DFT results

[r2SCAN on r2SCAN+rVV10 geometries] M-phase (P21/c) ZrO2 (-101) film with 8 layers of metal ions and vacuum on both sides, double-sided H2O adsorption, 2 per side per 35 Å² cell (remark: not checked against measurements; sensitive to the arrangement of H): vacuum-level difference ΔE_vac between the two sides (absolute value) = 0.00 eV
[r2SCAN on r2SCAN+rVV10 geometries] a free-standing (111) film of 2 cation layers cut from monoclinic (P21/c) HfO2, with 4 H2O taken up on each face per 49 Å² cell (remark: not checked against measurements; sensitive to the arrangement of H): vacuum-level difference ΔE_vac between the two sides (absolute value) = 0.01 eV
[r2SCAN+rVV10] freestanding rutile-type TiO2 (P42/mnm) nanosheet with (100) faces and a thickness of 6 cation layers, 2×2 slab, coverage of 8 H2O per 54 Å² on each face (remark: not checked against measurements; some molecules are loosely bound and turn easily; sensitive to the arrangement of H): vacuum-level difference ΔE_vac between the two sides (absolute value) = 0.02 eV, ionization energy shift with respect to the bare film (referenced to the bulk band edge, average of both faces) = -1.47 eV
[r2SCAN on r2SCAN+rVV10 geometries] free-standing θ-Al2O3(100) slab (C2/m) with 6 cation layers, orientation referred to a 11.8 Å × 2.9 Å × 5.6 Å cell, 2×1 periodic cell, after adsorption of 2 HCl per 33 Å² on each face (remark: not checked against measurements; some molecules are loosely bound and turn easily; sensitive to the arrangement of H): vacuum-level difference ΔE_vac between the two sides (absolute value) = 0.00 eV
[PBEsol on r2SCAN+rVV10 geometries] a free-standing (010) film of 6 cation layers cut from polar orthorhombic (Pca21) Hf0.5Zr0.5O2, polar axis c, Hf and Zr in alternate planes, with 3 H2O taken up on each face per 27 Å² cell (remark: not checked against measurements; some molecules are loosely bound and turn easily; sensitive to the arrangement of H): vacuum-level difference ΔE_vac between the two sides (absolute value) = 0.01 eV
[r2SCAN on r2SCAN+rVV10 geometries] (11-20) slab in vacuum with 10 cation layers cleaved from bulk wurtzite GaN (space group P6_3mc), double-sided H2O adsorption, 3 per side per 29 Å² cell (remark: not checked against measurements; some molecules are loosely bound and turn easily; sensitive to the arrangement of H): vacuum-level difference ΔE_vac between the two sides (absolute value) = 0.10 eV
[PBEsol on r2SCAN+rVV10 geometries] freestanding rutile-type SnO2 (P42/mnm) nanosheet with (101) faces and a thickness of 6 cation layers, double-sided HCl adsorption, 1 per side per 27 Å² cell (remark: not checked against measurements; sensitive to the arrangement of H): vacuum-level difference ΔE_vac between the two sides (absolute value) = 0.00 eV
[LDA on r2SCAN+rVV10 geometries] freestanding Ga2O3 membrane with (-201) faces and 6 cation layers, taken from the β polymorph (C2/m), orientation referred to a 12.2 Å × 3.0 Å × 5.8 Å cell, 2×1 periodic cell, after adsorption of 6 H2O per 45 Å² on each face (remark: not checked against measurements; some molecules are loosely bound and turn easily; sensitive to the arrangement of H): vacuum-level difference ΔE_vac between the two sides (absolute value) = 0.01 eV
[r2SCAN on r2SCAN+rVV10 geometries] free-standing (01-11) film of 6 cation layers cut from hexagonal (P-3m1) La2O3, orientation referred to a 3.9 Å × 3.9 Å × 6.1 Å cell, 2×1 periodic cell, after adsorption of 1 NH3 per 55 Å² on each face (remark: not checked against measurements; sensitive to the arrangement of H): vacuum-level difference ΔE_vac between the two sides (absolute value) = 0.00 eV
[r2SCAN on r2SCAN+rVV10 geometries] (11-20) slab in vacuum with 10 cation layers cleaved from bulk wurtzite ZnO (space group P6_3mc), double-sided H2O adsorption, 3 per side per 29 Å² cell (remark: not checked against measurements; some molecules are loosely bound and turn easily; sensitive to the arrangement of H): vacuum-level difference ΔE_vac between the two sides (absolute value) = 0.01 eV
[LDA on r2SCAN+rVV10 geometries] a free-standing (10-10) film of 6 cation layers cut from wurtzite (P63mc) AlN, 2×1 cell, with 2 H2O taken up on each face per 31 Å² cell (remark: not checked against measurements; sensitive to the arrangement of H): vacuum-level difference ΔE_vac between the two sides (absolute value) = 0.00 eV
[r2SCAN on r2SCAN+rVV10 geometries] a free-standing (101) film of 6 cation layers cut from rutile (P42/mnm) GeO2, 2×1 cell, with 2 H2O taken up on each face per 46 Å² cell (remark: not checked against measurements; sensitive to the arrangement of H): vacuum-level difference ΔE_vac between the two sides (absolute value) = 0.00 eV